DFT results

| formula | symmetry | case | theory | cell volume per atom [Å^3/atom] |
|---|---|---|---|---|
| CaHg2 | Fd-3m | spin-unpolarized | r2SCAN | 25 |